Computed values

Hg2CdMg2S2Te3 in No. 8
functional: r²SCAN
remark: doubtful: it includes the strain energy of another functional's geometry
mixing enthalpy with respect to Cm Cd3Hg2S2Te3 and Cm Mg3Hg2S2Te3: -2.675 meV atom⁻¹

ordered HfSe0.5Te1.5 in No. 156, Vac_Hf[0] (next to 6 Te), vs. pure elements, 24 atoms/cell
functional: PBE+D3(BJ)
formation enthalpy: 3.6 eV

BiSbAs2O8 in No. 6
functional: r²SCAN+D4
computed bandgap energy: 3.9 eV

WNbS4 in No. 187, P_S (next to 3 W), sublattice concentration 1/16
functional: PBE+D3(BJ)
remark: doubtful
density of states N(E) averaged over approximately EF ± 0.4 eV: 0.468 states/eV per atom

H-LaBO3(010) surface, 5.1 Å thick
functional: HSE06
computed bandgap energy: 5.2 eV

Ir2Se3 in No. 60
functional: LDA
remark: doubtful: it includes the strain energy of another functional's geometry
formation enthalpy: -0.3 eV per atom

ordered Zr0.5Ti0.5Si2(110) surface in No. 22, 6.4 Å thick
functional: LDA
remark: doubtful: it includes the strain energy of another functional's geometry
surface formation energy: 2.3 J/m²

K4PtNiH4 in P4/mmm, (110) surface, 11.4 Å film
functional: PBE
electron affinity: 2.0 eV